DFT results

formula, symmetry, case, theory, result
TiCrAs, P6̄2m, no spin, r²SCAN, shear modulus of elasticity 95.9 GPa; Young's modulus 246 GPa
Mg₄Ga₈Sn₄AsN₁₅(010), Cm, -, r²SCAN, workfunction 5.21 eV
Cs2MnF4, I4/mmm, "gap: HSE06, wavelength: 589, thickness: 500", r²SCAN+U with independent particles and HSE06's gap, polarization-dependent absorption edge shift 0.10 eV; absorption coefficient at 589 nm 0.00 per μm; theoretical maximum solar cell efficiency for a film 500 nm thick 0.0 %; high-frequency dielectric constant ε∞ in the independent-particle approximation 2.40; Abbe's number 72.5
Ca₃Ga₂O₆, P2₁/c, -, r²SCAN, area-averaged γ of the equilibrium crystal shape (ECS) 1.00 J m⁻²; fractional area of the dominant set of symmetry-equivalent faces on the Wulff polyhedron 22 %; particle flatness (Wulff model) 1.243; elongation of the Wulff polyhedron 1; Wulff shape sphericity Ψ 0.93; formation energy of a 5 nm nanoparticle -2.554 eV atom⁻¹
LuScN₂, R3̄m, -, a fit to the RPA's screening (on r²SCAN's bands), screening wave vector 1.47 Å⁻¹
Cu₂HgO₄, P1̄, -, r²SCAN+rVV10, bulk modulus 65 GPa
Sm₂Pd₄Ga₃, C2/m, -, r²SCAN, calculated density 9.10 g/cm^3; formation energy with respect to competing phases 144 meV/atom; total DOS at the Fermi energy 0.62 per eV per atom
monoclinic cobalt monogermanide(311̄), -, no spin, r²SCAN, surface energy σ 1.56 J m⁻²